Task: estimate the r2SCAN-D4 on a saddle from the learned potential OrbMol-v2 result for H + MoOF4 → HF + MoOF3 (abstraction, gas phase) (remark: not checked against measurements; DFT didn't confirm this saddle).
Answer: electronic energy of the doublet transition state relative to the separated reactants 48.4 kJ/mol

Task: estimate the r2SCAN-D4 on a saddle from the learned potential OrbMol-v2 result for the gas-phase insertion Ru(CH3)Cp(CO)2 + SiH2 → Ru(SiH2CH3)Cp(CO)2 (remark: not checked against measurements; DFT didn't confirm this saddle).
Answer: electronic energy of the singlet transition state relative to the separated reactants 17.2 kJ/mol

Q: What does ωB97M-V on a saddle from the learned potential OrbMol-v2 give for vapor-phase SiCl2 insertion into a bond of AlF3 producing Al(SiCl2F)F2 (remark: not checked against measurements; DFT didn't confirm this saddle)?
A: The electronic energy of the transition state for step 2 of 2 on the singlet pathway relative to the separated reactants is -58.7 kJ/mol.

Q: What does PW6B95-D3(BJ) on a saddle from the learned potential OrbMol-v2 give for the bimolecular oxidative-addition reaction between IrH(PF3)3(g) and H2(g) producing IrH3(PF3)3(g) (remark: not checked against measurements; DFT didn't confirm this saddle)?
A: The electronic energy of the transition state for step 1 of 2 on the singlet pathway relative to the separated reactants is -2.4 kJ/mol and the electronic energy of the transition state for step 2 of 2 on the singlet pathway relative to the separated reactants is -49.7 kJ/mol.